First-principles data

Calculations on CsKPb₂As₂ (P3m1) with r2SCAN meta-GGA yield a formation energy from the elements of -0.48 eV atom⁻¹.

Calculations on NbWSe₄ (Cm) with rev-vdW-DF2 yield an electronic density of states near the Fermi level (within about 0.2 eV) of 0.526 states/eV per atom.

With r²SCAN+D4, we obtain for C₁₀H₂I₂O₂S₂ (P2₁/c) an effective mass of electrons of 2.75 m_e.

With GGA-PBEsol, we obtain for Nb₂Mn (P3̄m1) a cell volume per atom of 15.0 Å^3/atom.

With r2SCAN meta-GGA, we obtain for Ru2Pt2PdMn2Ni (C2/m) (remark: doubtful) a bulk elastic modulus of 203 GPa.

Calculations on FeCoPt2Ni2 (P-6m2) (at 4 GPa) with GGA-PBEsol yield a volume strain ε_V of -1.609 %.

With DFT-LDA, we obtain for Mg₃Sn₅ (Pmmm) (keeping the In₃Sn₅ lattice) (remark: doubtful) an electronic density of states near the Fermi level (within about 0.2 eV) of 0.421 states/eV per atom.

Calculations on C₂Cl₆Zn (P2₁/c) (at 2 GPa) with HLE17 (remark: doubtful) yield a directional harmonic mean hole mass ⟨1/m_h*⟩⁻¹ of 2.443 m_e.